[rev-vdW-DF2] atomic H coadsorbed with 7.9 preadsorbed NH per nm² on Rh(111), surface cell area 1.01 nm²: net Bader charge of the adsorbate = -0.14 e, work-function difference between the surface with and without the adsorbate = 0.02 eV, highest-frequency harmonic mode of the adsorbate = 1158 1/cm
[r²SCAN+rVV10] SiMe3Cl adsorbed on β-Si3N4(0001) with 6.0 OH and 6.0 NH per nm², adsorbed as the whole molecule, 0.67 per square nanometre (remark: the surface is metastable, as it has a lower form): net Bader charge of the adsorbate = 0.04 e, adsorption-induced change in vacuum level, ΔE_vac = -0.69 eV
[rev-vdW-DF2] surface-bound CH₃C(CH)(CH₂)NH₂ on (001)-oriented, Mo/N-terminated beta-phase Mo₂N: net Bader charge of the adsorbate = -0.95 e, change in work function due to adsorption of one adsorbate per 1.08 nm² = -0.38 eV, highest-frequency harmonic mode of the adsorbate = 3384 1/cm
[rev-vdW-DF2] Ru(acetylacetonate)(CO) adsorbate on the Ru(101̄1) slab, acac: acetylacetonate: net Bader charge of the adsorbate = -0.96 e, change in work function due to adsorption of one adsorbate per 1.59 nm² = -0.41 eV, highest-frequency harmonic mode of the adsorbate = 3041 1/cm
[rev-vdW-DF2] CHCHCH adsorbed on Co(0001): net Bader charge of the adsorbate = -0.82 e, change in work function due to adsorption of one adsorbate per 0.85 nm² = -0.57 eV, highest-frequency harmonic mode of the adsorbate = 2987 1/cm
[r²SCAN+rVV10] MeSH adsorbed on amorphous SiO2 with 4.1 OH per nm², coverage 0.69 per nm², intact (remark: one small patch, and a learned potential made the glass; the surface is metastable, as it has a lower form): net Bader charge of the adsorbate = 0.06 e, adsorption-induced change in vacuum level, ΔE_vac = 0.30 eV
[r²SCAN+rVV10] SiCl₄ on an amorphous HfO₂ film surface with [OH] = 6.7 nm⁻², adsorbed as the whole molecule, 0.84 per square nanometre (remark: one small patch, and a learned potential made the glass; at best metastable, as a reacted form is lower in r2SCAN+rVV10): net Bader charge of the adsorbate = 0.06 e, adsorption-induced change in vacuum level, ΔE_vac = 1.39 eV
[r²SCAN+rVV10] Si(nPr)Cl3 adsorbed on bare α-MoO3(010), coverage 0.77 per nm², intact: net Bader charge of the adsorbate = 0.04 e, adsorption-induced change in vacuum level, ΔE_vac = -0.09 eV
[r²SCAN+rVV10] SiMe3(OMe) adsorbed on TiN(111), with a full layer of O in the places of the next N, adsorbed as the whole molecule, 1.08 per square nanometre (remark: an idealized termination; a bond of the surface opens): net Bader charge of the adsorbate = 0.14 e, ΔΦ_ads = -2.63 eV
[rev-vdW-DF2] Si(CH3)2 adsorbed on Al-terminated θ-CuAl2(001): net Bader charge of the adsorbate = -0.96 e, change in work function due to adsorption of one adsorbate per 1.46 nm² = -0.12 eV, highest-frequency harmonic mode of the adsorbate = 3001 1/cm
[rev-vdW-DF2] adsorbed CH₃CHC on Al-terminated Al₃Ta(110): net Bader charge of the adsorbate = -1.64 e, change in work function due to adsorption of one adsorbate per 1.4 nm² = -0.16 eV, highest-frequency harmonic mode of the adsorbate = 2999 1/cm
[rev-vdW-DF2] CH₂C adsorbed on the nitrogen-terminated (101̄1) face of epsilon-phase TaN: net Bader charge of the adsorbate = -1.14 e, change in work function due to adsorption of one adsorbate per 1.12 nm² = 0.08 eV, highest-frequency harmonic mode of the adsorbate = 3032 1/cm
[rev-vdW-DF2] cyclo[CH2CHCHCHCHCH] adsorbed on Si-terminated Mo5Si3(110): net Bader charge of the adsorbate = -1.48 e, change in work function due to adsorption of one adsorbate per 1.01 nm² = -0.56 eV, highest-frequency harmonic mode of the adsorbate = 3077 1/cm
[r²SCAN+rVV10] BH₃ on Si(111) whose top Si atoms each carry one H, adsorbed as the whole molecule, 0.87 per square nanometre: net Bader charge of the adsorbate = -0.02 e, adsorption-induced change in vacuum level, ΔE_vac = 0.33 eV
[rev-vdW-DF2] CCHCC on the Al/Co-terminated (110) surface of CoAl: net Bader charge of the adsorbate = -1.69 e, change in work function due to adsorption of one adsorbate per 0.91 nm² = -0.26 eV, highest-frequency harmonic mode of the adsorbate = 3068 1/cm
[rev-vdW-DF2] CHCCHCHC adsorbed on the Cu (111) facet: net Bader charge of the adsorbate = -1.11 e, change in work function due to adsorption of one adsorbate per 0.9 nm² = -0.53 eV, highest-frequency harmonic mode of the adsorbate = 3029 1/cm
[rev-vdW-DF2] CH₃C(CH)CH₃ adsorbed on the Mo (110) facet: net Bader charge of the adsorbate = -0.86 e, change in work function due to adsorption of one adsorbate per 1.12 nm² = -0.47 eV, highest-frequency harmonic mode of the adsorbate = 3002 1/cm
[rev-vdW-DF2] Al(N(CH₃)₂)2 adsorbed on Al/Rh-terminated RhAl(110): net Bader charge of the adsorbate = 0.34 e, change in work function due to adsorption of one adsorbate per 1.01 nm² = -1.22 eV, highest-frequency harmonic mode of the adsorbate = 2981 1/cm
[r²SCAN+rVV10] atomic O adsorbed on bare Ta(110), coverage 0.81 per nm²: net Bader charge of the adsorbate = -1.27 e, ΔΦ_ads = -0.12 eV, magnitude of the net Hirshfeld spin moment on the adsorbate = 0.00 μB
[r²SCAN+rVV10] ZrCp2Cl2 adsorbed on hydroxylated α-Al2O3(0001), with 15.3 bridging OH per nm², adsorbed as the whole molecule, 0.73 per square nanometre: net Bader charge of the adsorbate = 0.00 e, adsorption-induced change in vacuum level, ΔE_vac = 0.62 eV
[r²SCAN+rVV10] atomic N adsorbed on amorphous InGaZnO4 with 6.9 OH per nm², coverage 0.86 per nm² (remark: one small patch, and a learned potential made the glass; the surface is metastable, as it has a lower form; a bond of the surface opens): net Bader charge of the adsorbate = -0.49 e, adsorption-induced change in vacuum level, ΔE_vac = 0.12 eV, magnitude of the net Hirshfeld spin moment on the adsorbate = 0.63 μB
[r²SCAN+rVV10] SF₆ adsorbed on a freestanding MoS₂ monolayer with one S vacancy per 16 top-layer S sites, adsorbed as the whole molecule, 0.72 per square nanometre: net Bader charge of the adsorbate = -0.04 e, adsorption-induced change in vacuum level, ΔE_vac = -0.05 eV
[rev-vdW-DF2] CNH adsorbed on the Si-terminated (101̄1) surface of hexagonal MoSi₂: net Bader charge of the adsorbate = -2.15 e, change in work function due to adsorption of one adsorbate per 1.07 nm² = -0.26 eV, highest-frequency harmonic mode of the adsorbate = 3306 1/cm
[rev-vdW-DF2] adsorbed (CH₃)₃CN on Si-terminated TaSi₂(101̄2): net Bader charge of the adsorbate = -1.30 e, change in work function due to adsorption of one adsorbate per 1.53 nm² = -0.44 eV, highest-frequency harmonic mode of the adsorbate = 3016 1/cm
[rev-vdW-DF2] CH₂CHCH₂(ads) on (Co,Si)-terminated CoSi(100) (Si precoverage = 13.7 atoms/nm²), surface cell area 1.17 nm² (remark: the surface itself rearranges; the layer rearranges into a higher form than its reference, and a lower one may exist): net Bader charge of the adsorbate = -1.78 e, work-function difference between the surface with and without the adsorbate = -0.17 eV, highest-frequency harmonic mode of the adsorbate = 2959 1/cm
[rev-vdW-DF2] Ni(cyclo[C(CHCH3)CHCHCHCH])(EtCp) adsorbed on Ni(111): net Bader charge of the adsorbate = -0.77 e, change in work function due to adsorption of one adsorbate per 1.32 nm² = -1.46 eV, highest-frequency harmonic mode of the adsorbate = 3086 1/cm
[r²SCAN+rVV10] F₂ on the fully Si–H terminated 4H-SiC(0001) surface, adsorbed as the whole molecule, 1.02 per square nanometre (remark: at best metastable, as a reacted form is lower in r2SCAN+rVV10): net Bader charge of the adsorbate = -0.02 e, adsorption-induced change in vacuum level, ΔE_vac = 0.01 eV
[rev-vdW-DF2] CH₂CH(CH)O adsorbed on the Ir (211) facet: net Bader charge of the adsorbate = -0.71 e, change in work function due to adsorption of one adsorbate per 1.09 nm² = -0.44 eV, highest-frequency harmonic mode of the adsorbate = 2993 1/cm
[r²SCAN+rVV10] EtOH adsorbed on bare MgO(100), adsorbed as the whole molecule, 0.71 per square nanometre: net Bader charge of the adsorbate = -0.08 e, adsorption-induced change in vacuum level, ΔE_vac = -0.11 eV
[r²SCAN+rVV10] RuO₄ adsorbed on monolayer WSe₂ (freestanding), adsorbed as the whole molecule, 0.66 per square nanometre (remark: the gap nearly closes, so it's sensitive to the cell and method): net Bader charge of the adsorbate = -0.19 e, adsorption-induced change in vacuum level, ΔE_vac = 0.26 eV
[r²SCAN+rVV10] SiH3(NMe2) adsorbed on bare AlN(10-10), adsorbed as the whole molecule, 1.08 per square nanometre (remark: at best metastable, as a reacted form is lower in r2SCAN+rVV10): net Bader charge of the adsorbate = -0.10 e, adsorption-induced change in vacuum level, ΔE_vac = -0.32 eV
[r²SCAN+rVV10] HCl adsorbed on a-Si₂N₂O (1.7 NH₂ nm⁻², 3.4 OH nm⁻², 3.4 NH nm⁻²), adsorbed as the whole molecule, 0.85 per square nanometre (remark: one small patch, and a learned potential made the glass; the surface is metastable, as it has a lower form; at best metastable, as a reacted form is lower in r2SCAN+rVV10): net Bader charge of the adsorbate = -0.04 e, adsorption-induced change in vacuum level, ΔE_vac = 0.41 eV